[r2SCAN+rVV10] Ba6SbS4 (Cmcm): mean Bader charge (Ba) = 1.33 e, mean Bader charge (Sb) = -1.90 e, mean Bader charge (S) = -1.48 e
[DFT-r2SCAN] Sc7Ru2Se2 (Imm2): formation energy = -0.9 eV/atom
[DFT-r2SCAN] SrRuIrAs2 (I-4m2): elastic constant (C11) = 202 GPa, elastic constant (C12) = 79.1 GPa, elastic constant (C13) = 56.7 GPa, elastic constant (C33) = 102 GPa, elastic constant (C44) = 15.1 GPa, elastic constant (C66) = 94.9 GPa
[DFT-r2SCAN] Hf2ZrRu3 (P-3m1): permittivity at 633 nm (ε1) = 6.6, permittivity at 633 nm (ε2) = 24
[DFT-r2SCAN] HfRh8 (I4/mmm): interband ε2 (0.5 eV) = 198, interband ε2 (0.75 eV) = 109, interband ε2 (1 eV) = 72, interband ε2 (1.25 eV) = 54, interband ε2 (1.5 eV) = 40, interband ε2 (2 eV) = 25
[r2SCAN+rVV10] Hg(HF)2(AsF6)2 (P-1): electron density of states mass = 1.1 m_e, effective density of conduction states at 300 K = 3e+19 per cm³, distance to the next conduction band = 2.45 eV, hole mass = 25 m_e, hole density of states mass = 21 m_e, effective density of valence states at 300 K = 2.5e+21 per cm³
[DFT-r2SCAN] Ba2RhZn4 (I4/mmm): field gradient Vzz (Ba) = -3.73 ×10²¹ V/m², field gradient's asymmetry (Ba) = 0.00, quadrupole coupling size (Ba) = 21.3 MHz, highest NQR line (Ba) = 10.6 MHz, field gradient Vzz (Rh) = 9.39 ×10²¹ V/m², field gradient's asymmetry (Rh) = 0.00
[DFT-r2SCAN] LaCuAu4In2 (R-3m): unscreened plasma energy of free electrons = 5.33 eV, least unscreened plasma energy over polarisations = 3.29 eV, lowest plasmon = 11.50 eV, plasmonic quality −ε1/ε2 at 633 nm = 0.52, sunlight absorbed by an opaque piece = 32 %, daylight through a 10 nm film = 26 %
[DFT-r2SCAN] CuSiP2 (I-42d): colour CIELAB (L*) = 46, colour CIELAB (a*) = 16, colour CIELAB (b*) = -21, colour CIELAB (C*) = 26
[r2SCAN+U+rVV10] Fe2IrI8 (Cm): mean Bader basin volume (Fe) = 14.9 Å³, mean Bader basin volume (Ir) = 18.6 Å³, mean Bader basin volume (I) = 44.0 Å³
[r2SCAN+rVV10] Sn2H3CPO3Cl2 (P-1): elastic constant (C24) = 4.4 GPa, elastic constant (C25) = -0.2 GPa, elastic constant (C26) = 1.4 GPa, elastic constant (C34) = -2.5 GPa, elastic constant (C35) = 1.6 GPa, elastic constant (C36) = 0.6 GPa
[r2SCAN with spin–orbit coupling] FeSn2 (C2/m): spin magnetisation = 0.42 T
[r2SCAN+rVV10] CuInGa4Te8 (P-42m): nearest neighbours (Cu–Te) = 2.57 Å, nearest neighbours (Ga–Te) = 2.61 Å, nearest neighbours (In–Te) = 2.80 Å
[DFT-r2SCAN] KZrS2 (R-3m): mean Bader basin volume (K) = 19.7 Å³, mean Bader basin volume (Zr) = 13.7 Å³, mean Bader basin volume (S) = 28.3 Å³
[DFT-r2SCAN] Ti2TaCu6 (P6/mmm): formation energy = -0.1 eV/atom
[r2SCAN+rVV10] NH4In(C2O4)2·2H2O (P6222): mean Bader charge (N) = -1.19 e, mean Bader charge (H) = 0.57 e, mean Bader charge (In) = 2.08 e, mean Bader charge (C) = 1.75 e, mean Bader charge (O) = -1.24 e
[DFT-r2SCAN] Zr2C (R-3m): volume = 17 Å³/atom
[DFT-r2SCAN] K2PaU3O12 (R-3m): sizes of spin moments (with spin-orbit coupling, U) = 0.24 μB, net spin moment (with spin-orbit coupling) = 0.82 μB per formula unit
[r2SCAN+rVV10] C12H18N4O6U (P-1): nearest neighbours (H–C) = 1.08 Å, nearest neighbours (C–O) = 1.26 Å, nearest neighbours (N–C) = 1.32 Å, nearest neighbours (U–O) = 1.79 Å
[r2SCAN+rVV10] K3Ac2ScS6 (C2/m): energy above hull = 43 meV/atom, cohesive energy = 4.86 eV/atom, density = 3.99 g/cm³, formation energy with spin-orbit coupling = -2.103 eV/atom
[DFT-r2SCAN] CuCrZrS4 (Cm): mean Bader basin volume (Cu) = 14.2 Å³, mean Bader basin volume (Cr) = 9.8 Å³, mean Bader basin volume (Zr) = 12.3 Å³, mean Bader basin volume (S) = 25.5 Å³
[r2SCAN+rVV10 shifted to the HSE06 gap] K2Sc2PaS6 (C2/m): refractive index at 589 nm (along b) = 2.08, refractive index at 589 nm (along a) = 2.09, refractive index at 589 nm (perpendicular to the ab plane) = 2.10
[DFT-r2SCAN] PuCoGeH2 (Cmcm): site moments (Pu) = 4.23 μB, site moments (Co) = 0.92 μB, site moments (Ge) = -0.10 μB
[DFT-r2SCAN] MoPdP2 (P63/mmc): volume = 15 Å³/atom
[DFT-r2SCAN] brizziite (NaSbO3): electrons per atom (filled shells, Sb 5s) = 0.7, band centre from the valence band top (filled shells, Sb 5s) = -7.13 eV, electrons per atom (filled shells, Sb 5p) = 1.1, band centre from the valence band top (filled shells, Sb 5p) = -3.70 eV, electrons per atom (filled shells, O 2p) = 5.1, band centre from the valence band top (filled shells, O 2p) = -1.57 eV
[DFT-r2SCAN] ScMgNi (I4mm): quadrupole coupling size (Mg) = 0.573 MHz, highest NQR line (Mg) = 0.172 MHz, field gradient Vzz (Ni) = 0.14 ×10²¹ V/m², field gradient's asymmetry (Ni) = 0.00, quadrupole coupling size (Ni) = 0.548 MHz, highest NQR line (Ni) = 0.274 MHz
[r2SCAN+U] Mg3MnO4 (Pm-3m): mean Bader basin volume (Mg) = 4.6 Å³, mean Bader basin volume (Mn) = 8.9 Å³, mean Bader basin volume (O) = 14.0 Å³
[r2SCAN shifted to the HSE06 gap] RhAsTe (Pca21): computed onset above band gap = 0.47 eV, onset of direct absorption at 10 per μm = 1.61 eV, direct absorption at 589 nm = 41 per μm, efficiency of an ideal solar cell 0.5 μm thick by direct absorption = 18.8 %
[DFT-r2SCAN] Sr2MgPtO6 (R-3): colour CIELAB (L*) = 30, colour CIELAB (a*) = 8, colour CIELAB (b*) = 0.00, colour CIELAB (C*) = 8
[DFT-r2SCAN] WRu5Ga4 (P4/mmm), Ru-99 Moessbauer spectrometry: mean isomer shift against Ru metal = -0.47 mm/s
[DFT-r2SCAN] Sr2Cu3SnGe4 (P-4m2): mean Bader basin volume (Sr) = 18.4 Å³, mean Bader basin volume (Cu) = 16.4 Å³, mean Bader basin volume (Sn) = 23.6 Å³, mean Bader basin volume (Ge) = 22.5 Å³
[DFT-r2SCAN] CaPd6Bi2 (P-3m1): absorption of a small sphere in water (400 to 700 nm) = 21 μm²/μm³, absorption of a small sphere in water (700 to 1350 nm) = 5.9 μm²/μm³